rhombohedral RbReCl$_6$ (R$\bar{3}$) ((10$\bar{1}$0) biaxial strain, ε = -0.5%) was studied in DFT (PBEsol) (remark: without LO-TO splitting), where its highest optical phonon frequency at Γ equals 374 cm^-1.

Within PET-OMat-S (machine-learned potential), orthorhombic Zr$_3$MoW$_2$Si$_3$ (Amm2) (remark: without LO-TO splitting) is found to have a highest optical phonon frequency at Γ of 414 cm^-1.

Within MACE-MPA-0+D3(BJ) (machine-learned potential), rhombohedral Ca$_3$Sb$_2$S$_4$Te$_2$ (R$\bar{3}$m) (remark: without LO-TO splitting) is found to have a highest optical phonon frequency at Γ of 297 cm^-1.

tetragonal PtPd$_2$Li (P4/mmm) was studied in HSE06 hybrid DFT (remark: without LO-TO splitting), where its highest optical phonon frequency at Γ equals 355 cm^-1.

Within PET-OMAD-S (machine-learned potential), MgSnBi2 (I-42d) (remark: without LO-TO splitting) is found to have a highest optical phonon frequency at Γ of 232 cm^-1.

monoclinic NaBO$_2$ (C2/c) (at the lattice parameters of AgBO$_2$) was studied in HSE06+D3 (remark: without LO-TO splitting), where its highest optical phonon frequency at Γ equals 1278 cm^-1.

cubic In$_4$Sb$_3$Bi (P$\bar{4}$3m) ((001) biaxial strain, ε = +4.5%) was studied in LDA+SOC (remark: without LO-TO splitting), where its highest optical phonon frequency at Γ equals 163 cm^-1.

Within HSE06 hybrid DFT, hexagonal LaCoZn (P$\bar{6}$m2) (at the lattice parameters of LaIrZn) (remark: doubtful: the cells may be in different spin or electronic states, so their differences needn't come from the stated change; without LO-TO splitting) is found to have a highest optical phonon frequency at Γ of 208 cm^-1.

spinel CdIn$_2$O$_4$ (-1% [001] uniaxial strain) was studied in DFT (PBEsol) (remark: without LO-TO splitting), where its highest optical phonon frequency at Γ equals 583 cm^-1.

tetragonal ZnIn$_2$SnSb$_4$ (I$\bar{4}$2m) was studied in DFT-LDA (remark: without LO-TO splitting), where its highest optical phonon frequency at Γ equals 197 cm^-1.

tetragonal Na$_2$HgS$_2$ (I4/mmm) (at the lattice parameters of Na$_2$HgSe$_2$) was studied in r2SCAN meta-GGA (remark: without LO-TO splitting), where its highest optical phonon frequency at Γ equals 350 cm^-1.

monoclinic Ag$_4$SiGeTe$_6$ (Cm) was studied in MACE-MPA-0 (machine-learned potential) (remark: without LO-TO splitting), where its highest optical phonon frequency at Γ equals 314 cm^-1.

rhombohedral Rh$_4$Bi$_4$Se$_3$S (R3) (+1.6% [11$\bar{2}$0] uniaxial strain) was studied in r2SCAN meta-GGA (remark: without LO-TO splitting), where its highest optical phonon frequency at Γ equals 290 cm^-1.

Within DFT (PBEsol), rhombohedral Ti$_3$Mo$_2$Si$_2$C$_7$ (R3m) ((0001) biaxial strain, ε = -0.75%) (remark: without LO-TO splitting) is found to have a highest optical phonon frequency at Γ of 800 cm^-1.

Within PET-OMAD-S+D3(BJ) (machine-learned potential), monoclinic SnBrI$_3$ (P2$_1$) (pressurized to 4 GPa) (remark: without LO-TO splitting) is found to have a highest optical phonon frequency at Γ of 266 cm^-1.

Within MEAM (force field), tetragonal VPd$_7$ (I4/mmm) (+2% [110] uniaxial strain) (remark: without LO-TO splitting) is found to have a highest optical phonon frequency at Γ of 251 cm^-1.

Within DFT (PBEsol), InGa2Sb3 (P63mc) (remark: without LO-TO splitting) is found to have a highest optical phonon frequency at Γ of 208 cm^-1.

Within PET-OMat-S (machine-learned potential), tetragonal Ag$_2$MgZnAs$_2$ (P$\bar{4}$m2) (remark: without LO-TO splitting) is found to have a highest optical phonon frequency at Γ of 218 cm^-1.

tetragonal MgRhCu$_2$ (P4/mmm) was studied in DFT-LDA (remark: without LO-TO splitting), where its highest optical phonon frequency at Γ equals 354 cm^-1.

orthorhombic LiSb$_3$O$_4$F$_2$ (Amm2) was studied in r2SCAN meta-GGA (remark: without LO-TO splitting), where its highest optical phonon frequency at Γ equals 670 cm^-1.

MgScPtAg (F-43m) was studied in r2SCAN meta-GGA (remark: without LO-TO splitting), where its highest optical phonon frequency at Γ equals 267 cm^-1.

orthorhombic CaIrRh (Imma) was studied in MACE-MPA-0 (machine-learned potential) (remark: without LO-TO splitting), where its highest optical phonon frequency at Γ equals 209 cm^-1.

Within DFT (PBEsol), trigonal In$_2$Ga$_2$NSb$_3$ (P3m1) (+1.2% [11$\bar{2}$0]/[0001] shear strain) (remark: without LO-TO splitting) is found to have a highest optical phonon frequency at Γ of 500 cm^-1.

orthorhombic La$_2$Cu$_2$Sn (Cmmm) was studied in PET-OMat-S (machine-learned potential) (remark: without LO-TO splitting), where its highest optical phonon frequency at Γ equals 163 cm^-1.

AlBN2 (Pm) was studied in rVV10 (remark: without LO-TO splitting), where its highest optical phonon frequency at Γ equals 1397 cm^-1.

Within HSE12s, orthorhombic KAuSe (Cmcm) (remark: without LO-TO splitting) is found to have a highest optical phonon frequency at Γ of 232 cm^-1.

monoclinic LuScGa$_4$S$_8$ (C2/m) was studied in HSE06 hybrid DFT (remark: without LO-TO splitting), where its highest optical phonon frequency at Γ equals 341 cm^-1.

Within PET-OMat-S (machine-learned potential), cubic Ir$_3$Co (Pm$\bar{3}$m) (remark: without LO-TO splitting) is found to have a highest optical phonon frequency at Γ of 180 cm^-1.

orthorhombic MgScPt (Cmcm) was studied in DFT (PBEsol) (remark: without LO-TO splitting), where its highest optical phonon frequency at Γ equals 386 cm^-1.

Within rVV10, rhombohedral MgNbI$_4$ (R$\bar{3}$m) (remark: without LO-TO splitting) is found to have a highest optical phonon frequency at Γ of 291 cm^-1.

Within HSE06 hybrid DFT, tetragonal Pt$_2$Ag$_2$Zn (I4/mmm) (remark: without LO-TO splitting) is found to have a highest optical phonon frequency at Γ of 211 cm^-1.

Within r2SCAN meta-GGA, C54 TiSi2 (Fddd) (remark: without LO-TO splitting) is found to have a highest optical phonon frequency at Γ of 439 cm^-1.